Simulation summary

MgZn2TeO6 (space group C2/c) by r2SCAN shifted to the HSE06 gap → long-wavelength limit of the optical refractive index n∞ 1.81, ion-clamped dielectric constant 3.27, 589 nm refractive index 1.84, optical anisotropy Δn in the long-wavelength limit 0.052, Δn at 589 nm 0.056, Abbe number 32
AgMgGe2O6 (space group C2/c) by r2SCAN shifted to the HSE06 gap → long-wavelength limit of the optical refractive index n∞ 2.04, ion-clamped dielectric constant 4.17, 589 nm refractive index 2.19, optical anisotropy Δn in the long-wavelength limit 0.332, Δn at 589 nm 0.652, direct absorption edge (α = 1 μm⁻¹) 1.97 eV
C12H12F12 (space group #2) by r2SCAN+rVV10 shifted to the HSE06 gap → long-wavelength limit of the optical refractive index n∞ 1.50, ion-clamped dielectric constant 2.24, 589 nm refractive index 1.50, optical anisotropy Δn in the long-wavelength limit 0.020, Δn at 589 nm 0.020, Abbe number 92
KInGa2I4 (space group P2/m) by r2SCAN+rVV10 shifted to the HSE06 gap → long-wavelength limit of the optical refractive index n∞ 2.46, ion-clamped dielectric constant 6.06, 589 nm refractive index 2.81, optical anisotropy Δn in the long-wavelength limit 0.008, Δn at 589 nm 0.034, direct absorption edge (α = 1 μm⁻¹) 2.08 eV
C16H12O5Zn (space group #13) by r2SCAN+rVV10 shifted to the HSE06 gap → long-wavelength limit of the optical refractive index n∞ 1.96, ion-clamped dielectric constant 3.82, 589 nm refractive index 2.17, optical anisotropy Δn in the long-wavelength limit 0.651, Δn at 589 nm 1.005, direct absorption edge (α = 1 μm⁻¹) 2.75 eV
BaCu2GeS4 (space group #121) by r2SCAN shifted to the HSE06 gap → long-wavelength limit of the optical refractive index n∞ 2.53, ion-clamped dielectric constant 6.39, 589 nm refractive index 2.74, optical anisotropy Δn in the long-wavelength limit 0.179, Δn at 589 nm 0.245, direct absorption edge (α = 1 μm⁻¹) 2.66 eV
Tl2Ag2CdF6 (space group #12) by r2SCAN shifted to the HSE06 gap → long-wavelength limit of the optical refractive index n∞ 1.87, ion-clamped dielectric constant 3.48, 589 nm refractive index 1.92, optical anisotropy Δn in the long-wavelength limit 0.130, Δn at 589 nm 0.150, Abbe number 21
Hf2ON2 (space group #1) by r2SCAN shifted to the HSE06 gap → long-wavelength limit of the optical refractive index n∞ 2.48, ion-clamped dielectric constant 6.14, 589 nm refractive index 2.57, optical anisotropy Δn in the long-wavelength limit 0.043, Δn at 589 nm 0.053, Abbe number 20